Calculated properties

In2Ni2Rh4BC in I4/mmm | LAK (remark: doubtful: it includes the strain energy of another functional's geometry) | ΔHf: -0.24 eV atom⁻¹
HgLiRbF6 in P312, neutral F_i, 27-atom cell | DFT (r2SCAN) | largest displacement of a host atom: 0.585 Å
Ag2RhMg6 in P-3m1, (0001) slab, 8.7 Å film | r²SCAN+SOC | workfunction: 3.03 eV
Co2CuGe2 in P2/c | DFT (r2SCAN) | lattice parameter a: 3.829 Å | cell length b: 6.628 Å | length of lattice vector c: 4.958 Å
Sc5GeTe4 in I4/m, (1 1 0) slab, 12.9 Å film | DFT-LDA | electronic density of states near the Fermi level (within about 0.2 eV): 0.682 states/eV per atom
palladium monotelluride (PdTe) in R-3m, neutral H_i, 28-atom cell | hybrid DFT (HSE06) | electronic density of states near the Fermi level (within about 0.4 eV): 0.401 states/eV per atom
Al3Cu2NiScY2 in Amm2 | DFT (r2SCAN) | electronic density of states near the Fermi level (within about 0.4 eV): 0.681 states/eV per atom
NiHfSi in R-3m, (10-11) slab, 7.0 Å film | DFT (r2SCAN) | surface energy: 2.11 J m⁻²